O vacancy decorated with 2 F near the interface of Al2O3 on an Ga-terminated GaAs(001) substrate, 0.1 Å into the amorphous Al2O3 from interface 1, the upper cation-terminated (001) face of GaAs against Al2O3 by r²SCAN (remark: one site in one model; includes a wider rearrangement of the stack; a lower structure may be missing; not checked against measurements) -> binding energy (positive if bound) relative to 2 separate atoms of interstitial F 5.5 Å into the amorphous Al2O3 (Fermi level at the VBM of GaAs) 1.40 eV, binding energy (positive if bound) relative to 2 separate atoms of interstitial F 5.5 Å into the amorphous Al2O3 (Fermi level at mid-gap of GaAs) 1.40 eV, binding energy (positive if bound) relative to 2 separate atoms of interstitial F 5.5 Å into the amorphous Al2O3 (Fermi level at the CBM of GaAs) 1.40 eV
AlN(0001), with three F for every four top Al atoms, C atom (bonded to 3 H and N; C-N 1.51 Å) of intact adsorbed SiMe3(NMe2), coverage 1.00 per nm² by HSE06 ΔSCF on r2SCAN+rVV10 geometries (remark: not checked against measurements; the slab has an unscreened polarization field; a bond of the surface opens) -> C 1s BE shift referenced to C attached to 3 H and one N in TMSDMA vapor 0.46 eV
interstitial hydrogen near the Al2O3/Si(001) heterointerface, 0.5 Å into the amorphous Al2O3 from interface 1, the upper (001) face of Si against Al2O3, bonded to 1 O at charge +1, bonded to 1 Al at charge -1 by HSE (remark: one site in one model; one charge is only metastable; its rebonding leaves an atom further out short of a bond; its depth differs with its charge; this method missed its lab check) -> (+1/0) charge transition level above the Si VBM 1.14 eV, EC − Et (+1/0, Si) -0.01 eV, E(+1/0) − EV, with EV of amorphous Al2O3 3.37 eV, thermodynamic transition level (+1/0), energy below the conduction band minimum of amorphous Al2O3 2.07 eV
HfCp(NMe2)3 adsorbed on Si(111), with one Cl on each top Si atom, coverage 0.87 per nm², intact by r2SCAN+rVV10 (remark: the gap nearly closes, so it's sensitive to the cell and method) -> nearest nonbonded approach of adsorbate H to surface Cl 2.82 Å, largest change in Hf-C bond length on adsorption -0.045 Å, largest change in Hf-N bond length on adsorption 0.019 Å, largest change in C-N bond length on adsorption -0.010 Å
m-hafnium oxide, nearest-neighbor Lu(Hf)–Sn(Hf) pair, lowest formation energy configuration for each q by HSE (remark: not checked against measurements) -> ΔV_rel (q = -1, EF = EV) 6.1 Å³, relaxation volume for q = -1, EF at the CBM 6.0 Å³, dΔE_f/dε for (001) in-plane biaxial strain (positive in tension), q = -1, εF = 0 at the VBM -90 meV/%, dE_f/dε (uniaxial stress ∥ [100], tensile ε > 0, q = -1, EF = E_VBM) -72 meV/%
Al0.75Sc0.25N in the layered hexagonal phase constrained to stay flat, with P replacing 2.08% of the anions, unstressed, disorder represented by a single Al36Sc12PN47 quasirandom cell by r2SCAN+rVV10 (remark: not checked against measurements) -> total energy difference with respect to the wurtzite phase 152.6 meV per formula unit
α-cristobalite SiO2(101) with 4.9 single silanols per nm², band of the bend of OH bonded to Si (mixed with the Si-O stretch of OH bonded to Si; motion of the slab's own bonds; the lower in wavenumber of 2 such; 4 modes per cell) at the reacting site after the step O-H* + MoOCl4 → O-MoOCl3* + HCl, 1.6 nm² cell by r2SCAN+rVV10 (remark: such values missed their lab check in r2SCAN+rVV10; the product may have lower forms) -> intensity-weighted harmonic frequency ΣI_iω_i/ΣI_i 889 cm⁻¹
InSb (F-43m) with Sn on 3.12% of the In sites (4.5×10²⁰ cm⁻³), periodic array of neutral dopants, at the undoped r2SCAN+rVV10 lattice, no spin-orbit coupling by LAK on r2SCAN geometries (remark: not checked against measurements; the sampled k-points may miss some valleys) -> EF − EC (undoped host with the same number of electrons in jellium) 0.859 eV
4H-silicon carbide, nearest-neighbor As(Si)–C(i) pair, lowest formation energy configuration for each q by DD-r2SCAN (remark: the spin is unsure; the pair may not be bound; not checked against measurements) -> ΔV_rel (q = +1, EF = EV) 15.1 Å³, relaxation volume for q = +1, EF at the CBM 15.6 Å³, dΔE_f/dε for (001) in-plane biaxial strain (positive in tension), q = +1, εF = 0 at the VBM -459 meV/%, strain derivative of the defect formation energy for uniaxial stress along [100] (tensile strain positive), charge state +1, EF at the VBM, minimum over defect orientations -236 meV/%, max. dE_f/dε over orientations (uniaxial stress ∥ [100], tensile ε > 0, q = +1, EF = E_VBM) -79 meV/%
chlorine interstitial (Cl_i) in amorphous Ga-Zn oxide with Ga:Zn = 1:2, site where it sits as a chloride ion in charge state -1, Cl bonded to two Zn atoms at 2.31 and 2.33 Å, EF at the CBM, relative to ½Cl2 by HSE06 (relaxed in HSE06) (remark: a learned potential made the glass; not checked against measurements; one site in one model; includes a lasting rearrangement of the glass) -> defect formation energy, q = -1 -2.10 eV
amorphous In-Ga oxide (In:Ga = 1:2), In atom (bonded to 5 O and 1 H; to 6 O without the defect; 2.11 Å from the defect) at interstitial H (charge -1; as H on metal; nearest metals Ga at 1.7 Å, In at 2.1 Å, Ga at 2.5 Å, Ga at 3.1 Å and Ga at 3.4 Å) by LAK on r2SCAN geometries (remark: such values missed their lab check, which had only other elements; a learned potential made the glass; usually not the lowest form at this charge) -> ¹¹⁵In NQCC (C_Q) -285 MHz
titanium disilicide (#63), germanium diffusion via vacancies, on the Si site, paired with a V_Si, axes a < c < b by r²SCAN -> net atomic charge of Ge from Bader analysis, lowest-energy state -0.98 e, Ge magnetic moment in the lowest-energy configuration 0 Bohr magnetons, relaxation volume in the lowest-energy state -1.2 Å³, shortest Ge-Si distance in the lowest-energy state 2.39 Å, shortest Ge-Ti distance in the lowest-energy state 2.57 Å